Computed values

We ran MS-PBEl on MnAuGa in P63/mmc and found that its density of states within about 0.2 eV of the Fermi energy is 0.480 states/eV per atom, its spin polarization ratio near the Fermi energy is -47.17 % and its largest single-site spin moment (m_max) is 3.795 μB.